Calculated properties

crystal	symmetry	system	theory	remark	result	experiment
K1 Nb6 S8	P-3, #147	-	r2SCAN+rVV10	-	free-carrier plasma frequency along the direction where it is highest 3.76 eV; plasma frequency anisotropy (ωp,max − ωp,min) 3.19 eV	-
K4BeP2	R-3m	-	HSE06	-	ΔHf -0.4 eV/atom	-
Cu2 Ge1 Mg1 Se4	Pmn21, #31	-	r2SCAN+rVV10	-	hole effective mass in the heaviest direction 2.25 m_e; vertical energy spacing from the valence band edge to the next band below 0.15 eV; smallest splitting between the lowest and next conduction bands near the conduction band minimum 0.45 eV; minimum VB1–VB2 splitting over states near the VBM 0.06 eV; heaviest directional mass among electrons and holes 2.25 m_e	-
Au1 Cs1 I4 O12	P1, #1	-	r2SCAN, static, by perturbation theory	-	powder d_eff in the static limit 11.14 pm/V; maximum static nonlinear optical coefficient d over all directions for parallel polarisations 19.89 pm/V	-
C1 In2 O5	Cmcm, #63	-	a calculation of effective masses (r2SCAN on HSE06's structure, without spin-orbit coupling)	-	lowest hole effective mass in any crystal direction 1.21 m_e; hole effective mass in the heaviest direction 2.66 m_e; vertical energy spacing from the valence band edge to the next band below 0.36 eV; r2SCAN minimum direct CB1–CB2 splitting near the CBM 0.99 eV; minimum VB1–VB2 splitting over states near the VBM 0.12 eV; abs(Ec↑ − Ec↓) 0.00 eV	-
Th3Bi4	I-43d	-	PBEsol	-	fully quasi-harmonic average linear thermal expansivity at 300 K using the PBEsol functional 10.6 ×10⁻⁶ K⁻¹; proportion of the positive thermal expansion contribution cancelled by negative-Grüneisen phonons at 300 K in PBEsol 0.0 %	-
TaC	P63/mmc	-	r²SCAN	-	ΔHf -0.7 eV/atom	TaC (Fm-3m): formation enthalpy = -142.7 kJ/mol (298.15 K)
Cs3Li2GeAs3	P-62m	-	a fit to the RPA's screening (on r2SCAN's bands)	-	inverse screening length 1.11 Å⁻¹	-
Au1 Tc1 Zr2	P4/mmm, #123	-	r²SCAN	-	ρ 10.56 g/cm3; total DOS at the Fermi energy 0.683 per eV per atom	-
BaCaTi2O6	Pmc21	-	r2SCAN+rVV10	-	magnetization M 0.0 μ_B/atom	-
Ga1 O2 Rb1	Pbca, #61	-	r²SCAN	-	static εr 9	-
half-Heusler MgNiBi	-	-	r²SCAN	-	ΔHf -0.2 eV/atom	-
H1 In1 Pd3	Pm-3m, #221	-	r²SCAN	-	ρ(300 K) for 8 nm × 8 nm wire from r2SCAN 61.9 μΩ·cm	-
Na2TlBi	Fm-3m	-	r²SCAN	-	ρ 6.82 g/cm3; cohesive energy 2.01 eV/atom	-
Th2HgP2O2	P42/nmc	-	HSE06	-	theoretical bandgap energy 0.7 eV	-
Ge1 H1 Tl1	P-3m1, #164	-	r2SCAN+rVV10	-	ρ 6.77 g/cm3; energy relative to competing phases 224 meV/atom; cohesive energy 2.69 eV/atom; total DOS at the Fermi energy 0.31 per eV per atom	-
NH4Cl3	R3m	-	r²SCAN	-	cell volume per atom 14 Å^3/atom	-
SrO2	I4/mmm	-	r²SCAN	-	ΔHf -2.1 eV/atom	formation enthalpy = -633.4 kJ/mol (298 K)
Ca2 O5 W1	Pna21, #33	-	r²SCAN	-	ρ 5.63 g/cm3; energy relative to competing phases 46 meV/atom; cohesive energy 6.24 eV/atom	-
Bi1 Ca3 O1	Pm-3m, #221	-	r²SCAN	the magnetic order is undecided	site magnetic moment (max.) 0.02 μB; volume magnetization μ0M 0.02 T; magnitude of the spin polarization at the Fermi level 5 %	-
As3 Li1 Si6	Cc, #9	-	r²SCAN	-	cell volume per atom 21 Å^3/atom	-
KAuTe2	P4/mbm	-	r2SCAN+rVV10	-	ρ 6.24 g/cm3; energy relative to competing phases -15 meV/atom; cohesive energy 3.02 eV/atom	-
Ca2 Pb1 Se4 Sn1	Cmmm, #65	-	r2SCAN+rVV10	-	theoretical bandgap energy 0.3 eV	-
rock-salt tin monophosphide	Fm-3m, #225	-	r²SCAN	-	magnetization M 0.0 μ_B/atom	-
B2 Hf1 K2 O6	P-3, #147	-	HSE06, on the structure from r2SCAN, of the electrons alone, at long wavelengths	-	optical birefringence from the HSE06 hybrid functional 0.159; HSE06 refractive index 1.642	-
ZrGe (zirconium monogermanide)	Cmcm, #63	element: Ge	r2SCAN, harmonic	-	r2SCAN rms vibrational amplitude of Ge per Cartesian direction at 298 K 0.07 angstrom	-
Ba1 Cu2 Te2	Pnma, #62	-	r²SCAN	without LO-TO splitting	highest Γ-point phonon frequency 165 cm-1	-
Ca3PCl3	Pm-3m	-	r2SCAN+rVV10	-	hole effective mass in the heaviest direction 0.61 m_e; vertical energy spacing from the valence band edge to the next band below 0.00 eV; smallest splitting between the lowest and next conduction bands near the conduction band minimum 0.00 eV; minimum VB1–VB2 splitting over states near the VBM 0.00 eV; electron DOS effective mass m*_DOS (limited) 1.31 m_e	-
double perovskite K2NaAlH6	-	-	HSE06	-	ΔHf -0.3 eV/atom	-
Cu1 Li1 Pt2	R-3m, #166	-	r²SCAN	-	ρ(300 K) for 8 nm × 8 nm wire from r2SCAN 7.8 μΩ·cm	-
Ga1 Li1 Zn1	Cmcm, #63	-	r²SCAN	-	cell volume per atom 15 Å^3/atom	-
Fe1 Ni2 Si1	P4/mmm, #123	-	r²SCAN	-	magnetization M 0.0 μ_B/atom	-